At the r2SCAN+SOC level, a SrAgIn(10-10) slab (No. 189) (13.5 Å film) (remark: doubtful: it includes the strain energy of another functional's geometry) shows a surface energy γ of 0.72 J m⁻².